hexagonal NiRu2Ir (P-6m2) was studied in WC, where its density of states within about 0.2 eV of the Fermi level equals 1.112 states/eV per atom and its mean Fermi velocity equals 3.721 10⁵ m/s.